Simulation summary

crystal, space group, method, remark, result
Cu6Sn5(100)/cubic SrZrO3(110), -, r2SCAN+rVV10, -, shortest distance across the interface 1.88 angstrom; interfacial dipole energy 1.06 eV
Li(100)/Pd7Se2(001), -, r2SCAN+rVV10, -, shortest distance across the interface 2.36 angstrom; junction contact potential -1.88 eV
CdSiAs2(110)/Nd2S3(100), -, r2SCAN+rVV10, -, work of separation (WoS) 0.777 J m-2; shortest distance across the interface 2.16 angstrom; interfacial dipole energy -0.0529 eV
SiS2(010)/Sr2Ta2O7(010), -, r2SCAN+rVV10, -, work of separation (WoS) 0.313 J m-2; shortest distance across the interface 3.16 angstrom; interfacial dipole energy -0.226 eV
hexagonal La(0001)/Ni3Se2(11-20), -, r2SCAN+rVV10, -, shortest distance across the interface 2.46 angstrom; junction contact potential -1.20 eV
ZnAl2Se4(100) grown on InGa3N4(010) [wurtzite (11-20)], -, r2SCAN+rVV10 with HSE06 band edges, -, valence band offset of ZnAl2Se4 with respect to InGa3N4 -0.657 eV; conduction band offset of ZnAl2Se4 with respect to InGa3N4 0.385 eV
Al(111) in contact with SrF2(111) (fluorite type), -, r2SCAN+rVV10, this method failed a lab check: a work of adhesion's change between two substrates, interfacial cleavage energy 0.390 J m-2; Wad (capped at 2γ_metal) 0.390 J m-2; equilibrium contact angle 128 °
TcCoAl, "I4mm, #107", DFT (r2SCAN), -, ρ_calc 8.04 g/cm3; E_compound − E_competing phases 169 meV atom⁻¹; cohesive energy per atom 5.10 eV/atom; DOS at the Fermi level 0.55 per eV per atom
Al(001) in contact with LiF(110) (rock salt type), -, r2SCAN+rVV10 with HSE06 band edges, -, n-type Schottky barrier 4.69 eV
"I-4 Cu2ZnGeTe4(100) on C2/m Ga2O3(100), fit 2", -, r2SCAN+rVV10 with HSE06 band edges, -, valence band offset of Cu2ZnGeTe4 with respect to Ga2O3 3.04 eV; conduction band offset of Cu2ZnGeTe4 with respect to Ga2O3 -0.740 eV
Zr3N2, "R-3c, #167", DFT (r2SCAN), -, magnetization M 0.0 Bohr magnetons per atom
InTaO4(11-1)/BiCuS2(001), -, r2SCAN+rVV10, -, work of separation (WoS) 0.740 J m-2; shortest distance across the interface 2.01 angstrom; interfacial dipole energy 0.0854 eV
hexagonal C(0001)/MgPdF6(0001), -, r2SCAN+rVV10, -, shortest distance across the interface 2.94 angstrom; interfacial dipole energy -4.02 eV
β-W(111)/Bi2Se3(0001), -, r2SCAN+rVV10, this method failed a lab check: work of separation, work of separation (WoS) 2.80 J m-2
MgAs4(103)/cubic ZnS(110), -, r2SCAN+rVV10, -, work of separation (WoS) 0.659 J m-2; shortest distance across the interface 2.38 angstrom; interfacial dipole energy 0.170 eV
ML MoS2 contacted by Cr(110), -, r2SCAN+rVV10, the sheet didn't stay whole, energy per unit area to separate the interface into unrelaxed slabs 2.05 J m-2; sheet-to-surface distance 2.09 angstrom; work function Φ of the contact 5.12 eV; vacuum-level shift ΔE_vac upon sheet adsorption -0.184 eV